Within DFT-LDA, In4BiSb2Se (I-42m, no. 121) is found to have a lowest optical phonon at the zone centre (negative if imaginary) of 31.85 cm⁻¹.